Computed values

Task: estimate the PBE+D3(BJ) result for AgAlCl4 in C2/m.
Answer: effective mass of electrons 0.40 m₀

Task: estimate the GGA-PBEsol result for V_Hf^{×} (site 1 of 2) in orthorhombic HfTaN2 in Amm2 (36 atoms/cell).
Answer: density of states N(E) averaged over approximately EF ± 0.4 eV 0.317 states/eV per atom

Task: estimate the r2SCAN meta-GGA result for the (0001) surface of rhombohedral Li3Al2 in R-3m (18.8 Å slab).
Answer: density of states N(E) averaged over approximately EF ± 0.2 eV 0.364 states/eV per atom

Task: estimate the DFT-LDA result for orthorhombic Ba3CaZn2N4 in Amm2.
Answer: effective mass of electrons 1.16 m₀

Q: What does DFT-LDA give for the (010) surface of Ti4CN3 in C2/m (7.5 Å film)?
A: The surface energy per unit area is 3.56 J/m^2.

Q: What does optB86b-vdW give for a sheet of TiSnS4 in C2/m (1 layer) (remark: doubtful)?
A: The work function φ is 6.44 eV.

Q: What does GGA-PBE give for monoclinic In4GaSb3As2 in Cm (remark: doubtful: it includes the strain energy of another functional's geometry)?
A: The alloy formation enthalpy from the Imm2 parent compounds In4GaSb5 and In4GaAs5 is 10.02 meV atom⁻¹.

Task: estimate the GGA-PBEsol result for a (001)-oriented slab of WSi2 (~12 Å thick, outermost Si replaced by As).
Answer: calculated band gap 0.00 eV

Task: estimate the GGA-PBE result for rhombohedral Hf4ZrN5 in R-3m.
Answer: density of states N(E) averaged over approximately EF ± 0.4 eV 0.317 states/eV per atom

Task: estimate the GGA-PBE result for TiNbO4 in I-4m2.
Answer: volume per atom 12.6 A^3/atom

Task: estimate the HSE06@PBE result for a sheet of AgInI4 in P2/m (2 layers).
Answer: electron affinity (EA) 4.82 eV

Task: estimate the GGA-PBE result for the (110) surface of TiMoRe2 in Fm-3m (11.0 Å film).
Answer: work function φ 4.66 eV